Simulation summary

Q: What does AM05 give for GaInCd4Ag2Se8 (Amm2)?
A: The direction-averaged hole mass mh (harmonic mean) is 0.149 m₀.

Task: estimate the r²SCAN+rVV10 result for GaIn3TeSe3 (Pm).
Answer: direction-averaged hole mass mh (harmonic mean) 0.227 m₀

Q: What does r²SCAN give for Sr5BaO6 (C2/m) (remark: doubtful)?
A: The direction-averaged hole mass mh (harmonic mean) is 1.168 m₀.

Task: estimate the r²SCAN-L result for K2CsOCl (P4/mbm).
Answer: direction-averaged hole mass mh (harmonic mean) 0.994 m₀